Calculated properties

crystal	symmetry	system	theory	remark	result
baddeleyite-type hafnium oxide	-	W on the Hf site next to the O vacancy, O sublattice position coordinated by 3 Hf atoms, mean separation 2.08 Å, total spin magnetization 3 μB (charge state -1), 2 μB (charge state -2)	r²SCAN	the spin is unsure; the carrier changes its orbital on the way; such barriers missed their lab check, and real ones can be far lower	non-radiative electron-capture barrier by Marcus theory, starting from charge state -1 0.03 eV
c-indium oxide	-	Ir on the In site, In sublattice position coordinated by 6 O atoms, mean separation 2.18 Å, total spin magnetization 2 μB (charge state +2), 1 μB (charge state +1)	HSE	the host also self-traps holes; such barriers missed their lab check, and real ones can be far lower	ΔEb for h⁺ capture (Marcus), initial charge state +1 0.05 eV
wurtzite aluminum nitride	-	Li on the Al site, net spin moment: 2 μB for charge 0, 1 μB for charge -1	r²SCAN	the carrier changes its orbital on the way; such barriers missed their lab check, and real ones can be far lower	ΔEb for h⁺ capture (Marcus), initial charge state -1 0.02 eV
diamond cubic Si	Fd-3m	Bi on Si's site next to interstitial N, net spin 0 μB at charge +2 and 1 μB at charge +1	HSE	other motions may carry the capture; such barriers missed their lab check, and real ones can be far lower	non-radiative electron-capture barrier by Marcus theory, starting from charge state +2 1.13 eV
α-Al2O3	R-3c	interstitial Mo, net spin 2 μB at charge +4 and 3 μB at charge +3	DD-r²SCAN	the same atoms are lower as another defect; an unsure charge correction; such barriers missed their lab check, and real ones can be far lower	ΔEb for h⁺ capture (Marcus), initial charge state +3 0.22 eV